TaRhNiZn (100) (I-4m2), film thickness 3.9 Å | DFT-PBEsol | surface energy per unit area: 2.38 J/m^2
ordered Zr0.2Ti0.8Se2 (P-3m1), neutral Ti vacancy (site 2 of 2), simulation box of 45 atoms | BEEF-vdW | N(E) within ~0.4 eV of E_F: 0.437 states/eV per atom
CdS (R3m), (11-20) surface, 8.2 Å film | HSEsol | computed minimum vertical band gap: 2.648 eV; vs expt.: bulk CdS (P63mc): band gap = 2.4 eV (295 K)
orthorhombic perovskite YbVO3 | DFT-PBEsol (remark: doubtful) | N(E) within ~0.4 eV of E_F: 1.956 states/eV per atom | largest atomic spin magnetic moment: 0.956 Bohr magnetons; vs expt.: ordered moment = 1.2 μB (distorted perovskite, for V, 4.2 K, neutron diffraction)
NiCuTe (P4/nmm) | SCAN+rVV10 | N(E) within ~0.2 eV of E_F: 0.465 states/eV per atom
Ir2Rh (I41/amd), (001) surface, 5.7 Å film | TASK | work function Φ: 4.81 eV
NaDySe2 (R-3m) | DFT-r2SCAN | atomic volume: 25.7 A^3/atom
Y4Sc2O9 (P2_1/c) | DFT-PBEsol | formation energy per atom: -3.52 eV atom⁻¹